With HSE06 hybrid DFT, we obtain for a Ga vacancy near the interface of HfO2 on GaN(0001) (1.6 Å into the GaN from interface 2, the N face, (000-1), of GaN against HfO2, at a site bonded to 4 N) (remark: one site in one model; this method missed its lab check) an isotropic N-14 hyperfine coupling constant of the atom with the largest spin density, charge state -2 of 28.8 MHz.
With DD-PBE0 on HSE06 geometries, we obtain for substitutional Se next to substitutional Al in c-silicon (charge state 0, total spin 1/2, approximate point group C3v) (remark: probably depends on the cell's size) a summed spin population Σρ(Al) of 0.02 electrons, a summed spin population Σρ(Se) of 0.04 electrons and a summed spin population Σρ(Si) of 0.94 electrons.